First-principles data

Calculations on the etch step (*CH2)(*O)2SiF + HF(g) + H2O(g) → (*CH2)(*O)SiF2 + *OH + H2O(g) (HF breaking the Si-O back bond, with H2O as the proton's relay; CH2 in place of one of the site's O neighbours) on α-cristobalite SiO2 cut along the (101) plane and hydroxylated to 4.9 Q³ Si–OH groups per nm² (1.63 nm² supercell) with transition-state theory on r2SCAN+rVV10 (remark: this method missed its lab check on barriers; the products lie above the transition state) yield a log₁₀[k(25 °C)/s⁻¹] for reaction from the adsorbed complex of -11.3, a log₁₀[k(250 °C)/s⁻¹] for reaction from the adsorbed complex of -1.9 and a log₁₀[k(600 °C)/s⁻¹] for reaction from the adsorbed complex of 3.1.

With r²SCAN, we obtain for an O atom (bonded to 1 In and 2 Ga; 2.78 Å from the defect) at interstitial H (charge -1; as H on metal; nearest metals Zn at 1.9 Å, In at 1.9 Å, Ga at 2.6 Å, In at 2.8 Å and Zn at 2.8 Å) in a-InGaZnO (In:Ga:Zn = 1:3:2) (remark: such values missed their lab check; a learned potential made the glass; usually not the lowest form at this charge; includes a lasting rearrangement of the glass) a ¹⁷O C_Q of -4.06 MHz and an electric-field-gradient (EFG) asymmetry η of 0.73.

Calculations on the H3PO4-aided reaction of Si(NHSiH3)2(NH2)-NH2 (SiN cluster model) with liquid water to break the Si-N bond (associative pathway, 3 additional explicit waters, etchant concentration 1 mol/L) with r2SCAN-D4/SMD//B3LYP-D4 (remark: this method missed its lab check) yield a relative Gibbs energy of intermediate 3 (adduct, 25 °C, separated reactants = 0) of -23.7 kJ mol⁻¹, a ΔG‡ of TS4 (H transfer) measured from the separated reactants at 25 °C of -29.9 kJ mol⁻¹, a relative Gibbs energy of intermediate 4 (adduct, 25 °C, separated reactants taken as zero) of -37.4 kJ mol⁻¹, a ΔG(TS5, Si-O breaking) at 25 °C relative to separated reactants of -7.4 kJ mol⁻¹, a G_rel of the 5th intermediate (adduct, T = 25 °C, referenced to separated reactants) of -52.3 kJ mol⁻¹ and a Gibbs energy of the sixth activated complex (Si-N cleavage) minus the summed Gibbs energies of the isolated reactants at 25 °C of -24.2 kJ mol⁻¹.

Calculations on thermal ALD of Rh on Rh(111) from Rh(acac)3, then O2, then CH3OH (doses: 10 Pa for 2 s then 100 Pa for 10 s then 100 Pa for 10 s, with 5 s purges, acac: acetylacetonate) with a mean-field microkinetic model on rev-vdW-DF2 (worse than guessing on published processes) (remark: this model missed its lab check; the model has no sink for the precursor's carbon, so any that stays limits growth; rests on which adsorbates are assumed to crowd each other; the precursor may go on decomposing, so the real window may end far lower; the film may be impure) yield a low-temperature edge of the ALD window for temperatures scanned from 50 to 400 °C of 225 °C.

With r²SCAN, we obtain for an extra Cl atom in amorphous MoN (in one cell, at the most stable site, with nearby atoms Mo 2.54, Mo 2.58, Mo 2.58, N 2.91 Å away) (remark: a most stable site has a host atom moved to another place, and a lower one may have been missed; a learned potential made the glass) a lowest of the three normal-mode frequencies of chlorine in a rigid host of 149 cm-1, a frozen-host Cl vibrational frequency ν2 (second of three in ascending order) of 191 cm-1 and a Cl vibrational frequency (frozen host, highest of three modes) of 274 cm-1.

With rev-vdW-DF2, we obtain for the surface reaction ZnCl(ads) + H(ads) → Zn(ads) + HCl(ads) on Ru(0001) a stretched Zn-Cl bond length in the TS geometry (bond breaking) of 4.25 Å, a Cl···H distance in the TS geometry (bond making) of 1.33 Å, a transition-state imaginary-mode wavenumber with immobile slab atoms, sign dropped of 27 cm-1, a net adsorbate charge at the transition state from Bader analysis of 0.13 e and a ZPE correction to the forward barrier of -0.02 eV.

Calculations on gaseous InMe2(AsH3) (name: (arsine)dimethylindium) with ωB97M-V without VV10//ωB97X-D3(BJ) yield a permanent dipole moment (PDM) of 2.51 D.

Calculations on the aqueous oxidation of the Si-Si bond of Si(OH)-Si across the dimer of a nine-atom cage cut from Si(100) and capped with H (a cluster model of silicon) by H2O2 (extra explicit H2O: 3, etchant: 1 mol/L, reaction type: multistep oxidation) with LC-ωPBE-D3(BJ)/SMD//B3LYP-D4 (remark: this method missed its lab check; in ωB97M-V/SMD it lies below a neighboring minimum, so is no barrier from that side) yield a ΔG at 25 °C from the separated reactants to the first transition state (Si–O bond formation with hydrogen transfer) of 79.3 kJ mol⁻¹.

With RPBE, we obtain for Ir_3 cluster on the clean TaC(100) surface (most stable structure located, not reacted with the substrate) (remark: the same calculation in r2SCAN+rVV10 missed its lab check) an energy gain per atom on clustering of isolated adatoms (positive if clustering is favorable) of 0.58 eV, an adatom detachment energy (one atom, final state an isolated adatom) of 0.89 eV, an energy per atom relative to the bulk metal of 0.96 eV and an average binding energy per atom of the supported cluster, free-atom reference (positive = bound) of 5.57 eV.

With LDA, we obtain for polar orthorhombic (Pca21) HfO2 with V on 6.25% of the cation sites and N on 3.12% of the anion sites (stress-free, one quasi-random Hf30V2O62N2 cell, single domain, axis 1 the long one and 3 along the polarization as counted from fluorite) (remark: not checked against measurements) a piezoelectric tensor element e33 of -1.92 C/m², a piezoelectric tensor element e31 of -2.36 C/m², a piezoelectric tensor element e32 of -1.93 C/m², a piezoelectric tensor element e15 of -0.44 C/m² and a piezoelectric tensor element e24 of 0.66 C/m².

With rev-vdW-DF2, we obtain for Ge in place of one Ta atom 4.6 Å below the Ta(110) surface a Ge z-coordinate relative to the top atoms of the clean slab (positive towards vacuum) of -4.58 Å, an off-centre displacement of the germanium atom of 0.01 Å, a Ge–Ta nearest-neighbour distance of 2.86 Å, a Bader net atomic charge Q(Ge) of -0.90 e and a greatest distance moved by a host atom of 0.05 Å.

Calculations on interstitial Ag in 4H-SiC (P63mc) (net spin 1 μB at charge +2 and 0 μB at charge +1, in a metastable form at charge +1) with DD-r2SCAN (remark: such barriers missed their lab check, and real ones can be far lower) yield a Marcus-theory energy barrier to hole capture, initial charge +1 of 0.15 eV.

With r2SCAN-D4//ωB97X-D3(BJ), we obtain for the splitting of a free TaCl4Br molecule into neutral TaCl3Br and Cl fragments (remark: not checked against measurements) a BDE(0 K) of 3.75 eV.

Calculations on substitutional tungsten (W_In) with additional hydrogen near the a-Al2O3/a-In3GaZn2O8 heterointerface (in the amorphous In3GaZn2O8, 2.5 Å away from interface 1) with HISS (remark: one site in one model; includes a wider rearrangement of the stack; its depth differs with its charge; not checked against measurements) yield a ΔE_pass relative to H2 molecules, EF at mid-gap of a-In3GaZn2O8 (negative = exothermic) of -2.58 eV.

With PBE0-D3(BJ)//ωB97X-D3(BJ), we obtain for the gas-phase dissociation Hf(OiPr)4 → Hf(OiPr)3 + OiPr (remark: not checked against measurements) a BDE(0 K) of 5.01 eV.

Calculations on the reaction Ga(CH3)3(g) + H* → Ga(CH3)2* + CH4(g) (exchange with a surface group; the molecule's C atom bonds to the surface group's H atom, and the rest of the molecule stays on the surface) at a surface N adatom on H-covered AlN(0001) with a 2×2 N-adatom reconstruction (surface cell area 1.00 nm²) with r2SCAN+rVV10 (remark: not checked against measurements) yield an adsorption energy prior to reaction, negative for binding of -1.05 eV, a net reaction energy including product desorption, from separated reactants to separated products of -0.93 eV, a reaction energy to the adsorbed product state, referenced to the separated reactants, before desorption of -1.20 eV and an energy required to desorb the gaseous product of 0.27 eV.

Calculations on one Al atom on a free-standing 1H-MoTe2 sheet with an isolated Mo vacancy with RPBE on r2SCAN+rVV10 geometries (remark: the same calculation in r2SCAN+rVV10 missed its lab check) yield an Eb at the lowest-energy site, relative to the free atom (positive = bound) of 4.62 eV and a most favourable site energy, adatom on the perfect sheet taken as zero of -3.68 eV.

With r²SCAN, we obtain for an Rh atom dissolved interstitially in amorphous TaN (geometry-optimized from the largest cavities, site average) (remark: a learned potential made the glass) a Bader partial charge of rhodium at the transition state of the lowest-activation-energy hop of -0.39 e, a volume enclosed by the zero-flux surfaces around Rh at the lowest-barrier hop's saddle point of 17.2 Å^3, a magnetic moment on Rh at the transition state for the lowest-energy-barrier hop of 0.0 μ_B and a Rh nearest-neighbor distance in the transition state of the easiest hop of 2.08 Å.

Calculations on Ba on Mg's site in MgO (Fm-3m) (in the growth that favours it most, with chemical potentials relative to the elements of -4.4 eV for Ba and -4.85 eV for Mg) with r2SCAN with HSE06 band edges (remark: not converged with the cell's size; not checked against measurements) yield a formation energy at the VBM for charge state 0 of 5.52 eV and a defect formation enthalpy with the Fermi energy at midgap of 5.52 eV.

Calculations on an O atom (neighbours In at 2.17 Å (which has 6 O), In at 2.18 Å (5 O), In at 2.19 Å (5 O), In at 2.24 Å (6 O)) in a-InGaZnO (In:Ga:Zn = 2:1:1) (no defects, quench #3, broadening = 1 eV, energy calibrated to expt. ZnO peak) with r2SCAN with a full core hole (remark: such values missed their lab check; a learned potential made the glass) yield a photon energy of the 5th of 5 absorption maxima at the oxygen K edge of 545.2 eV.

With HSE06 on r2SCAN+rVV10 geometries, we obtain for anatase TiO2 with 1 Sn for Ti in 16 formula units (stress-free) (remark: the same calculation in r2SCAN+rVV10 missed its lab check; these methods wrongly put other TiO2 phases below rutile) an energy with the rutile phase taken as zero of -77.4 meV per formula unit.

With harmonic transition-state theory on rev-vdW-DF2, we obtain for TiBr2* ⟶ TiBr* + Br* at the Al-terminated (110) facet of γ-phase TiAl (remark: this method missed its lab check on barriers) a log10 of the forward rate coefficient in s⁻¹ at 200 °C of 3.6, a log10 of the forward rate coefficient in s⁻¹ at 300 °C of 5.2, a log10 of the forward rate coefficient in s⁻¹ at 400 °C of 6.2 and a 300 °C reverse rate constant per site at unit coverages, log10(k/s⁻¹) of 11.3.

Calculations on dissociative electron attachment to gas-phase ZrCl4(PH3) yielding ZrCl3(PH3)⁻ + Cl with r2SCAN-D4//ωB97X-D3(BJ) (remark: not checked against measurements) yield a thermochemical reaction threshold ΔE(0 K) of 3.22 eV.

Calculations on an ordered alloy with Si on 1 of 2 Ge sites in Ge (Fd-3m) (neutral GeSi cell of symmetry F-43m, in tension along [111], other stresses relaxed) with GGA-PBEsol yield a true stress σ at a tensile strain of 15% of 16.4 GPa, a true stress σ at a tensile strain of 17.5% of 16.9 GPa, a true stress σ at a tensile strain of 20% of 16.9 GPa and a true stress σ at a tensile strain of 22.5% of 16.3 GPa.